Simulation summary

C10H20N2NiS4 (P21/c); HSE06 hybrid DFT; computed band gap: 3.50 eV
CuAu-I In0.5Al0.5As; r2SCAN+rVV10; electrons per atom (filled shells, As 4p): 3.8; band centre from the valence band top (filled shells, As 4p): -2.64 eV